Q: What does r²SCAN+rVV10 give for Au₂BaGeSe₄ (P4̄2₁c, no. 114)?
A: The maximum eigenvalue of the hole effective-mass tensor is 2.59 m_e, the splitting between the top two valence bands at the VBM is 0.18 eV, the smallest vertical gap to the next band up among states near the conduction band edge is 0.82 eV, the minimum splitting between the top two valence bands near the VBM is 0.00 eV and the maximum electron or hole effective mass over all directions is 2.59 m_e.

Q: What does PBEsol with the coupling to phonons give for AgBa (Pm3̄m, no. 221)?
A: The linear specific heat coefficient is 7.13 mJ/(mol K²).

Q: What does r²SCAN+rVV10 give for SrThN2 (R-3m)?
A: The electron effective mass is 0.45 m_e.

Task: estimate the DFT (r2SCAN) result for Pb₂CaSrS₄ (P4/nmm, no. 129).
Answer: maximum eigenvalue of the hole effective-mass tensor 16.94 m_e, splitting between the top two valence bands at the VBM 0.17 eV and max(⟨me*⟩, ⟨mh*⟩) 0.28 m_e

Task: estimate the PBEsol with the coupling to phonons result for RhThSi (P6₃/mmc, no. 194).
Answer: linear specific heat coefficient 21.37 mJ/(mol K²)

Q: What does PBEsol, from the optical spectrum give for In₆CdCa (Fm3̄m, no. 225) (wavelength: 633, thickness: 10)?
A: The Drude plasma energy ħω_p is 7.50 eV.

Q: What does DFT (r2SCAN) give for CuPa₂Si₃ (P6̄m2, no. 187)?
A: The mean atomic volume is 18.4 Å³ per atom.

Task: estimate the r²SCAN, for the best-conducting or the mean polarisation result for Bi₄Y₂BaTe₂ (P4mm, no. 99).
Answer: lowest plasmon resonance energy (max-conductivity or avg. polarization) 13.59 eV